Simulation summary

crystal & functional & remark & adatom adsorption energy E_ads (gas-phase atom as zero, negative if bound) [eV] \\
\hline
single Cu adatom on Cu(100) with a 3:1 Cu:Si mixed surface layer & GGA-PBEsol & the same calculation in r2SCAN+rVV10 missed its lab check on metal adatoms; the added element's arrangement is assumed & -3.375 \\